{"formula": "a-InGaZnO4 cooled at a rate of 270 × 10¹² K/s", "case": "24 In atoms, pristine structure from quench run 8", "xc": "HSE06 on r²SCAN geometries", "remark": "such values missed their lab check, which had only other elements; a learned potential made the glass", "mean absolute ¹¹⁵In quadrupolar coupling constant C_Q over all sites [MHz]": 211, "⟨abs(C_Q)⟩ of ¹¹⁵In over the 15 sites with 5 In–O bonds each [MHz]": 224, "⟨abs(C_Q)⟩ of ¹¹⁵In over the 9 sites with 6 In–O bonds each [MHz]": 191}